Computed values

formula; space group; functional; calculated largest energy gap near the Fermi level [eV]; calculated HOMO-LUMO gap [eV]
Ba2 Ca1 O6 Pd3; Fmmm; DD-r2SCANH; 3.583; 3.583